Computed values

Task: estimate the PET-OMAD-S (machine-learned potential) result for W3Ta8Mo (Immm).
Answer: formation energy from the elements -0.06 eV atom⁻¹